compound & space group & system & theory & result & measured \\
\hline
tetragonal La$_{6}$Zn$_{4}$AlSn & I4/mmm & - & r²SCAN & atomic volume 27 A^3/atom & - \\
orthorhombic Ta$_{6}$Cd$_{3}$Ag & Amm2 & - & HSE & calculated band gap 0.0 eV & - \\
cubic Ga$_{3}$AlN$_{4}$ & P-43m & -0.8% strain applied along the [001] axis & HSE & calculated band gap 3.6 eV & Al0.25Ga0.75N (alloy, amorphous): optical gap 4.1 eV (film, from transmission cutoff near 300 nm, UV-visible transmission) \\
trigonal TiSn$_{3}$C$_{4}$ & P3m1 & - & GGA-PBEsol & c$_{13}$ 72.28 GPa; c$_{33}$ 271.3 GPa; c$_{44}$ 53.05 GPa; ν$_{VRH}$ 0.286; longitudinal wave velocity of the polycrystalline aggregate 6.216 km/s; transverse acoustic velocity v$_{T}$ in polycrystalline form 3.404 km/s & - \\